rev-vdW-DF2 predicts that Mo$_{2}$WVSe$_{5}$Te$_{3}$ in Pm, No. 6 (3 GPa) (remark: doubtful: the average over energy may be far from the value at the Fermi level itself, and can even change the other way) has a D(E) averaged from about 0.4 eV below to about 0.4 eV above E$_{F}$ of 0.416 states/eV per atom.

AM05 gives La$_{3}$SnO$_{2}$ in I4/mmm, No. 139 an E$_{form}$ of -2.24 eV/atom.

HSE06 gives Cu$_{2}$Co$_{2}$TeO$_{6}$ in C2/m, No. 12 a magnetic moment of 0.55 μB/atom.

PET-OMat-S (machine-learned potential) predicts that rammelsbergite (NiAs$_{2}$) ((001) biaxial strain, ε = +1.5%) has an energy relative to the unstrained structure of 3.455 meV/atom and an average in-plane normal stress (+ tensile, − compressive) of 2.155 GPa.

PET-OMAD-S (machine-learned potential) gives Ta5W3 in P4/mmm (-1.6% uniaxial strain along [001]) a mean atomic volume of 16.8 Å^3/atom.

r2SCAN gives Hf$_{4}$V$_{5}$ in I4/mmm, No. 139 a magnetic moment of 1.00 μB/atom.

PBEsol gives La$_{2}$AgAuO$_{4}$ in P-1, No. 2 (-1% axial strain in the [010] direction) an average electron effective mass of 0.55 mₑ.

BEEF-vdW predicts that CrTi$_{5}$HfN$_{7}$ in R3m, No. 160 (remark: doubtful: it includes the strain energy of another functional's geometry) has an E$_{form}$ of -1.46 eV/atom.

PET-MAD-S 1.6+D3(BJ) (machine-learned potential) predicts that AgC$_{2}$N$_{3}$ in Cmcm, No. 63 has a bulk modulus of 23 GPa.

G0W0+BSE gives ZnAl2O4 spinel in Fd-3m (+1.2% biaxial strain in the (111) plane) a refractive index at λ = 589 nm from the Bethe–Salpeter equation of 1.789. As measured, unstrained ZnAl2O4 (gahnite, Fd-3m) has a refractive index of 1.78 (at 589 nm).

LAK predicts that Zn$_{2}$Al$_{3}$GaTe$_{8}$ in C2, No. 5 (remark: doubtful: it includes the strain energy of another functional's geometry) has an E$_{form}$ of -0.52 eV/atom.

r2SCAN predicts that Ag$_{2}$Se$_{3}$ in Fdd2, No. 43 has a calculated energy gap of 0.44 eV.